Calculated properties

Au2SbTe in P-6m2, hexagonal / PBEsol (remark: doubtful) / mean Fermi velocity: 9.342 10⁵ m/s